First-principles data

With rSCAN, we obtain for Ga$_3$GdO$_6$ [Cm] (cell parameters taken from InGa$_3$O$_6$) a harmonic mean of the directional hole effective masses of 1.313 mₑ and a maximum atom-resolved spin moment of 6.744 μ_B.